compound & space group & system & theory & remark & result \\
\hline
single Ta adatom on a free-standing pristine 1T-TiS$_2$ monolayer & - & in its adsorbed configuration & r²SCAN+rVV10 & - & Bader charge of Ta 1.41 e; shortest tantalum–sulfur distance 2.27 Å; shortest tantalum–titanium distance 2.91 Å \\
hydrolytic cleavage of the Si–Cl bond in SiCl$_3$-Cl in liquid water & - & neat H₂O, 3 added explicit H₂O, associative route other than the lowest-lying one located & ωB97M-V/SMD//B3LYP-D4 & this method missed its lab check & overall free-energy barrier ΔG‡ (25 °C, largest climb from the reactants or any earlier minimum) 48.1 kJ mol⁻¹ \\
rearranged OH-terminated amorphous InGaZnO$_4$ after adsorption of 3.4 HF/nm² & - & removal of one surface atom as GaF3(g), 1.16 nm² surface cell & r²SCAN+rVV10 & not checked against measurements; a rebuilt layer, which a real surface needn't reach; an upper bound; one patch of a glass that a learned potential made & removal energy at the easiest site found, with any ligands taken from the surface 4.91 eV \\
isolated neutral As–Hg atom pair & - & head-on impact, CM-frame energies, lowest electronic state obtained & scalar-relativistic CCSD(T) & not checked against measurements & minimum approach distance at an energy of 1 eV 2.268 Å; minimum approach distance at an energy of 3 eV 1.979 Å; minimum approach distance at an energy of 10 eV 1.702 Å; minimum approach distance at an energy of 30 eV 1.448 Å; minimum approach distance at an energy of 100 eV 1.174 Å; minimum approach distance at an energy of 300 eV 0.937 Å \\
a-Ga-Zn-O (Ga:Zn = 5:1) containing an H_i defect & - & realization no. 4 of the 174-atom cell & DD-PBE0 + transition-state theory with r²SCAN prefactors & a learned potential made the glass; the activation energy is too high, to judge by measurements & log10 of the defect diffusion coefficient in cm²/s at 100 °C, with the Fermi level at the CBM and trapping at charge -1 -28.5; log10 of the defect diffusion coefficient in cm²/s at 200 °C, with the Fermi level at the CBM and trapping at charge -1 -22.7; log10 of the defect diffusion coefficient in cm²/s at 300 °C, with the Fermi level at the CBM and trapping at charge -1 -18.9; log10 of the defect diffusion coefficient in cm²/s at 400 °C, with the Fermi level at the CBM and trapping at charge -1 -16.2 \\
wurtzite aluminium nitride & - & Ni substituting for Al (Ni$_{\mathrm{Al}}$), total spin moment of 2 μB in the +1 charge state and 3 μB in the 0 charge state & HISS & such values missed their lab check & relaxation energy in charge state +1, from the equilibrium geometry of charge state 0 0.58 eV; Huang–Rhys factor on the q = +1 potential energy surface, starting from the q = 0 structure 9.1; accepting-mode phonon energy ħΩ for charge state +1, along the +1/0 configuration coordinate 52 meV; relaxation energy in charge state 0, from the equilibrium geometry of charge state +1 0.64 eV; Huang–Rhys factor on the q = 0 potential energy surface, starting from the q = +1 structure 9.5; accepting-mode phonon energy ħΩ for charge state 0, along the +1/0 configuration coordinate 57 meV \\
zirconium boride & P6/mmm, hexagonal & AlB$_2$-type, (0001)[1$\bar{1}$00] shear, other stress components relaxed & RPBE & - & true (Cauchy) shear stress when sheared by 1.4% 3.38 GPa; true (Cauchy) shear stress when sheared by 3.5% 8.38 GPa; true (Cauchy) shear stress when sheared by 7% 16.3 GPa; true (Cauchy) shear stress when sheared by 10.5% 23.4 GPa; true (Cauchy) shear stress when sheared by 14% 29.4 GPa; true (Cauchy) shear stress when sheared by 17.5% 34.1 GPa \\
2H-tungsten(IV) sulfide & P6$_3$/mmc, hexagonal & Mg substituting for W (Mg$_{\mathrm{W}}$) & r²SCAN+rVV10 with HSE06 band edges & - & (0/-) thermodynamic transition level above the valence band edge 0.36 eV; (0/-) thermodynamic transition level below the conduction band edge 1.22 eV; (-/2-) thermodynamic transition level above the valence band edge 0.95 eV; (-/2-) thermodynamic transition level below the conduction band edge 0.63 eV \\
amorphous 4:1:1 indium-gallium-zinc oxide & - & O atom (bonded to 1 In, 1 Ga and 2 Zn; to 1 In, 1 Ga and 1 Zn without the defect; 3.20 Å from the defect) at an O vacancy holding two H (charge +2; as one H on metal and a hydroxyl; the missing O was bonded to 3 In and 1 Ga; nearest metals In at 2.2 Å, In at 2.2 Å, In at 2.3 Å, Ga at 2.4 Å and In at 3.1 Å) & r²SCAN & not checked against measurements; a learned potential made the glass; without the cell's charged background, about 0.2 eV higher per unit of positive charge; with the core hole its sign may differ & initial-state O 1s core-level shift (CLS) from the mean O binding energy in the defect-free film 0.66 eV; initial-state O 1s core-level binding energy shift relative to the same atom in the defect-free structure 0.63 eV \\
Ir & Fm-3m & step along [011] on the (100) surface, unreconstructed, one layer high, from the vicinal (7 -1 1) surface with terraces 9.5 Å wide, mean over the Ir atoms with 8 neighbours within 3.25 Å & GGA-PBEsol & - & displacement Δz from the ideal bulk site along the outward normal of the vicinal surface -0.11 Å; average bond length change relative to bulk -1.6 %; centre of the occupied d band (ε$_d$ − E$_F$) -2.98 eV \\
calcium-doped Hf$_{0.5}$Zr$_{0.5}$O$_2$ in the polar Pca2_1 phase, Ca on 3.12% of cation sites with compensating V_O on 1.56% of O sites & - & coherent with the (111) plane of the polar phase at +1% biaxial strain, in its own most stable orientation, one SQS supercell (Zr$_{16}$Hf$_{15}$CaO$_{63}$) & LDA & not checked against measurements & energy above the polar Pca2_1 film 0.0 meV per formula unit \\
reaction Ta(N(CH3)2)5(NH2)* → Ta(N(CH3)2)5(NH)* + H* on N-terminated ε-TaN(10-11) & - & - & rev-vdW-DF2 & this method missed its lab check & energy barrier for the surface reaction from the adsorbed initial state 0.85 eV \\